DFT results

DFT-PBEsol gives PtGaAl in F-43m (wavelength: 633, thickness: 10) a minimum plasma energy over polarizations of 8.17 eV, an intermediate-to-maximum principal plasma frequency ratio of 1, a reflectance at 633 nm of 86 %, a negative of the ratio of the real to the imaginary part of the permittivity at 633 nm of 3.21, a CIE 1976 lightness (L*) of 91 and a redness (a*) of -9. r2SCAN+rVV10 gives HgI4 in P-4m2 a minimum plasma energy over polarizations of 0.03 eV, a solar absorptance α_s (flat surface) of 48 %, a negative of the ratio of the real to the imaginary part of the permittivity at 633 nm of 0.29, a reflectance at 633 nm of 61 %, a visible light transmittance of a film 10 nm thick of 90 % and a polarised reflectance contrast ΔR at 633 nm of 67 points. DFT-PBE predicts that Au4Ca2Ba in Immm (wavelength: 633, thickness: 10) has a minimum plasma energy over polarizations of 3.20 eV, a reflectance at 633 nm of 56 %, a negative of the ratio of the real to the imaginary part of the permittivity at 633 nm of 0.42, a CIE 1976 lightness (L*) of 78, a redness (a*) of 0.00 and a CIELAB b* of 10. DFT-r2SCAN gives Na2Sr2Hg in P4/mmm a minimum plasma energy over polarizations of 3.21 eV, a solar absorptance α_s (flat surface) of 24 %, a negative of the ratio of the real to the imaginary part of the permittivity at 633 nm of 1.94, a reflectance at 633 nm of 76 %, a visible light transmittance of a film 10 nm thick of 61 % and a polarised reflectance contrast ΔR at 633 nm of 6 points. DFT-r2SCAN predicts that BaMg2RhH8 in Pmmm (wavelength: 633, thickness: 10) has a minimum plasma energy over polarizations of 3.31 eV, an energy width ΔE of the transparent range above the lowest plasmon resonance of 0.68 eV, a reflectance at 633 nm of 18 %, a negative of the ratio of the real to the imaginary part of the permittivity at 633 nm of 0.00, a CIE 1976 lightness (L*) of 32 and a redness (a*) of 26. DFT-PBEsol predicts that GaInLi in Pmma (wavelength: 250, thickness: 10) has a minimum plasma energy over polarizations of 3.54 eV, an intermediate-to-maximum principal plasma frequency ratio of 0.65, a reflectance at 250 nm of 80 %, a negative of the ratio of the real to the imaginary part of the permittivity at 250 nm of 2.89, a CIE 1976 lightness (L*) of 90 and a redness (a*) of -2. r2SCAN+rVV10 gives Li4NaSb4 in Immm a minimum plasma energy over polarizations of 3.09 eV, a solar absorptance α_s (flat surface) of 37 %, a negative of the ratio of the real to the imaginary part of the permittivity at 555 nm of 0.91, a reflectance at 555 nm of 58 %, a visible light transmittance of a film 10 nm thick of 41 % and a polarised reflectance contrast ΔR at 555 nm of 81 points. DFT-PBEsol gives NaCa3Cu2O6 in Cm (wavelength: 633, thickness: 10) a minimum plasma energy over polarizations of 0.18 eV, an energy width ΔE of the transparent range above the lowest plasmon resonance of 0.00 eV, a reflectance at 633 nm of 26 %, a negative of the ratio of the real to the imaginary part of the permittivity at 633 nm of 0.00, a CIE 1976 lightness (L*) of 53 and a redness (a*) of 3. r2SCAN+rVV10 gives Cu2NaS2 in P42/m a minimum plasma energy over polarizations of 0.45 eV, a solar absorptance α_s (flat surface) of 70 %, a negative of the ratio of the real to the imaginary part of the permittivity at 633 nm of 0.00 and a reflectance at 633 nm of 24 %. r2SCAN+rVV10 gives Ta5O11 in P-4m2 a minimum plasma energy over polarizations of 0.18 eV, a solar absorptance α_s (flat surface) of 58 %, a negative of the ratio of the real to the imaginary part of the permittivity at 633 nm of 0.00, a reflectance at 633 nm of 37 %, a visible light transmittance of a film 10 nm thick of 86 % and a polarised reflectance contrast ΔR at 633 nm of 27 points. DFT-PBEsol predicts that CdCaLi in Imm2 (wavelength: 633, thickness: 10) has a minimum plasma energy over polarizations of 3.70 eV, an intermediate-to-maximum principal plasma frequency ratio of 0.95, a reflectance at 633 nm of 80 %, a negative of the ratio of the real to the imaginary part of the permittivity at 633 nm of 2.10, a CIE 1976 lightness (L*) of 90 and a redness (a*) of -1. DFT-PBEsol gives Ni2BaSb2 in I4/mmm (wavelength: 633, thickness: 10) a minimum plasma energy over polarizations of 4.08 eV, an intermediate-to-maximum principal plasma frequency ratio of 0.91, a reflectance at 633 nm of 51 %, a negative of the ratio of the real to the imaginary part of the permittivity at 633 nm of 0.16, a CIE 1976 lightness (L*) of 67 and a redness (a*) of 10.